Computed values

Within r²SCAN+rVV10, LaAg3Se3 (space group #148) is found to have an E_form of -0.90 eV atom⁻¹.

Within r²SCAN, YO (space group #225) is found to have an E_form of -2.99 eV atom⁻¹.